According to LAK with a full core hole on r²SCAN geometries, an O atom (neighbours In at 2.11 Å (which has 6 O), In at 2.13 Å (6 O), In at 2.20 Å (5 O), In at 2.35 Å (6 O); 2.3 Å from the defect) at an O vacancy (charge +2; the missing O was bonded to 4 In; nearest metals In at 2.1 Å, In at 2.3 Å, In at 2.6 Å, In at 2.7 Å and In at 3.3 Å) in a-In2O3 (1 eV line broadening, absolute energy scale set by the measured peak of ZnO) (remark: not checked against measurements; a learned potential made the glass) has a peak cross-section of the O K-edge absorption (1st of 4 peaks) of 1.09 Mb, a peak cross-section of the O K-edge absorption (2nd of 4 peaks) of 0.58 Mb, a peak cross-section of the O K-edge absorption (3rd of 4 peaks) of 0.64 Mb and a peak cross-section of the O K-edge absorption (4th of 4 peaks) of 0.45 Mb. According to LAK with a full core hole on r²SCAN geometries, an O atom (neighbours Ga at 1.88 Å (which has 4 O), Ga at 1.90 Å (4 O), Ga at 1.93 Å (4 O); 3.81 Å from the defect) at an O vacancy (charge +2; the missing O was bonded to 3 Ga; nearest metals Ga at 1.7 Å, Ga at 2.1 Å, Ga at 2.2 Å, Ga at 2.5 Å and Ga at 3.3 Å) in non-crystalline In-Ga oxide of metal composition In:Ga = 1:5 (1 eV line broadening, absolute energy scale set by the measured peak of ZnO) (remark: not checked against measurements; a learned potential made the glass) has a peak cross-section of the O K-edge absorption (1st of 2 peaks) of 1.23 Mb and a peak cross-section of the O K-edge absorption (2nd of 2 peaks) of 0.99 Mb. At the r²SCAN with a full core hole level, an O atom (neighbours Ga at 1.93 Å (which has 6 O), Ga at 1.98 Å (5 O), In at 2.24 Å (6 O), In at 2.27 Å (6 O)) in non-crystalline In-Ga oxide of metal composition In:Ga = 3:1 (quenched sample no. 8, free of defects, convolved with a 1 eV broadening function, energies calibrated on the observed peak of ZnO) (remark: not checked against measurements; a learned potential made the glass) shows a peak cross-section of the O K-edge absorption (1st of 3 peaks) of 1.11 Mb, a peak cross-section of the O K-edge absorption (2nd of 3 peaks) of 0.80 Mb and a peak cross-section of the O K-edge absorption (3rd of 3 peaks) of 0.84 Mb. According to r²SCAN with half a core hole, an O atom (neighbours Zn at 1.97 Å (which has 4 O), Zn at 1.97 Å (4 O), Ga at 2.00 Å (5 O), Zn at 2.08 Å (4 O); 2.56 Å from the defect) at an O vacancy (charge +2; the missing O was bonded to 4 Zn; nearest metals Zn at 1.9 Å, Zn at 2.2 Å, Zn at 2.4 Å, Zn at 2.7 Å and Zn at 2.9 Å) in amorphous mixed oxide of indium, gallium and zinc in the atomic proportions 1:1:2 (1 eV line broadening, absolute energy scale set by the measured peak of ZnO) (remark: not checked against measurements; a learned potential made the glass) has a peak cross-section of the O K-edge absorption (1st of 2 peaks) of 0.98 Mb and a peak cross-section of the O K-edge absorption (2nd of 2 peaks) of 0.97 Mb. At the LAK with a full core hole on r²SCAN geometries level, an O atom (neighbours Ga at 1.85 Å (which has 4 O), Ga at 1.88 Å (4 O), Zn at 1.94 Å (4 O)) in amorphous Ga-Zn oxide (Ga:Zn = 1:1) (defect-free, quenched sample 1, 1 eV broadening, energy scale calibrated to ZnO's measured peak) (remark: not checked against measurements; a learned potential made the glass) shows a peak cross-section of the O K-edge absorption (1st of 2 peaks) of 0.87 Mb and a peak cross-section of the O K-edge absorption (2nd of 2 peaks) of 1.08 Mb. At the r²SCAN with half a core hole level, an O atom (neighbours Ga at 1.88 Å (which has 4 O), Ga at 1.90 Å (5 O), In at 2.10 Å (5 O)) in melt-quenched amorphous InGaZnO4 (quench rate 3 K/ps) (quenched sample no. 5, free of defects, convolved with a 1 eV broadening function, energies calibrated on the observed peak of ZnO) (remark: not checked against measurements; a learned potential made the glass) shows a peak cross-section of the O K-edge absorption (1st of 2 peaks) of 1.39 Mb and a peak cross-section of the O K-edge absorption (2nd of 2 peaks) of 0.92 Mb. According to r²SCAN with a full core hole, an O atom (neighbours Zn at 1.93 Å (which has 4 O), Zn at 1.97 Å (4 O), Zn at 1.99 Å (4 O), Zn at 2.02 Å (5 O)) in amorphous Ga-Zn oxide (Ga:Zn = 1:5) (defect-free, quenched sample 7, rearranged to a lower form, 1 eV broadening, energy scale calibrated to ZnO's measured peak) (remark: not checked against measurements; a learned potential made the glass) has a peak cross-section of the O K-edge absorption (1st of 4 peaks) of 0.92 Mb, a peak cross-section of the O K-edge absorption (2nd of 4 peaks) of 0.98 Mb, a peak cross-section of the O K-edge absorption (3rd of 4 peaks) of 0.44 Mb and a peak cross-section of the O K-edge absorption (4th of 4 peaks) of 0.41 Mb. According to r²SCAN with a full core hole, an O atom (neighbours Ga at 1.88 Å (which has 4 O), Ga at 1.93 Å (4 O), In at 2.13 Å (6 O); 1.45 Å from the defect) at an O vacancy (charge +2; the missing O was bonded to 1 In and 2 Ga; nearest metals Ga at 1.7 Å, In at 2.3 Å, Ga at 2.9 Å, Ga at 3.0 Å and In at 3.5 Å) in amorphous mixed oxide of indium, gallium and zinc in the atomic proportions 3:2:1 (1 eV line broadening, absolute energy scale set by the measured peak of ZnO) (remark: not checked against measurements; a learned potential made the glass) has a peak cross-section of the O K-edge absorption (1st of 2 peaks) of 1.34 Mb and a peak cross-section of the O K-edge absorption (2nd of 2 peaks) of 0.86 Mb.